Calculated properties

We ran HSE06 ΔSCF on r²SCAN geometries on carbon substituting for oxygen paired with scandium substituting for hafnium in ordered Hf$_{0.5}$Zr$_{0.5}$O$_{2}$ (Pc) (polar orthorhombic phase, Hf and Zr in alternate (001) planes, charge -1, on the O site with 2 Hf at 2.04 to 2.13 Å and 1 Zr at 2.17 Å, atom: Sc with 6 O at 2.07 to 2.27 Å and 1 C at 2.20 Å, part of the defect) (remark: such values missed their lab check, which had only other elements) and found that its core-level Sc 2p binding-energy shift (relative to Sc on Hf's site at charge -1) is -1.19 eV.